formula & space group & case & method & result \\
\hline
Heusler TiPd$_2$Al & Fm-3m, no. 225 & (110) face, 10.9 Å film & GGA-PBEsol & electronic DOS in a window of about ±0.2 eV centered on the Fermi energy 0.775 states/eV per atom \\
Fe$_5$PtPdNi$_3$ & P4mm, no. 99 & (110) face, 5.5 Å film & HSE06 & electronic DOS in a window of about ±0.2 eV centered on the Fermi energy 0.270 states/eV per atom; largest atomic spin magnetic moment 3.538 μB \\